At the r²SCAN level, the (110) face of LaTl5Te4 [No. 12] (film thickness 8.9 Å) shows an electron affinity χ of 3.20 eV.
According to HSE, the (100) face of PtAu [No. 65] (film thickness 8.3 Å) has a calculated bandgap energy of 0.00 eV. When bulk Au0.5Pt0.5 (alloy) is measured, the band gap is 0 eV (metallic, no gap).
According to r²SCAN, Bi substituting for Mg in Mg2CdZn2Te5 [I-4m2] (1 in 6) has a net spin magnetization integrated over the cell of 1 μB and a highest spin magnetic moment among all atomic sites of 0.360 μB.
According to GGA-PBEsol, a neutral Ni vacancy (next to 8 Ni and 4 Sn) in Ni6InSn [P4/mmm] (32-atom cell) has an average DOS within approximately ±0.4 eV of the Fermi level of 1.121 states/eV per atom, a DOS spin polarization near EF of -10.81 % and a highest spin magnetic moment among all atomic sites of 0.137 μB.